Calculated properties

C12H12Br2Cl2CuN2 [P-1, #2] / r2SCAN+D4 / largest spin moment on one atom 0.546 μB
Gd2CN2O2 [P-3m1, #164], +1.6% biaxial strain in the (0001) plane / vdW-DF2 / magnetic moment 2.00 μB/atom
Cd5MgS3Te3 [Cm, #8] / MACE-MPA-0 (machine-learned potential) / volume 30.7 Å³/atom
MgZnSSe [P2/m] / DFT-r2SCAN / volume 18.3 Å³/atom